Calculated properties

Zn<sub>2</sub>HfSnO<sub>6</sub> (space group P2<sub>1</sub>/c, No. 14) by PBEsol -> separation of the closest pair of atoms 2.001 Å